Computed values

hydrogen interstitial (H_i) in low-density amorphous InGaZnO4, density 5.53 g/cc, S4 (168-atom structural model) by HISS + transition-state theory with r²SCAN prefactors (remark: a learned potential made the glass; the activation energy is too high, to judge by measurements; corrected for the glass's own relaxation) → log10 D (cm²/s) at 100 °C, q = +1 -22.0, log10 D (cm²/s) at 200 °C, q = +1 -17.4, log10 D (cm²/s) at 300 °C, q = +1 -14.4, log10 D (cm²/s) at 400 °C, q = +1 -12.3